DFT results

- Cu2InGaO4 in P-3m1, -1.2% biaxial strain in the (0001) plane: GGA-PBEsol lattice constant a 3.100 Å, lattice constant c 11.62 Å, density 6.452 g/cm³, mean distance to the nearest neighbour 1.898 Å, shortest distance from In to its first shell of neighbours 2.139 Å, longest distance from In to its first shell of neighbours 2.139 Å
- Ga2SiO5 in #62, under biaxial strain of -3% in the (010) plane: GGA-PBE lattice constant a 7.783 Å, lattice constant b 6.111 Å, lattice constant c 7.571 Å, density 4.566 g/cm³, mean distance to the nearest neighbour 1.714 Å, shortest distance from Ga to its first shell of neighbours 1.795 Å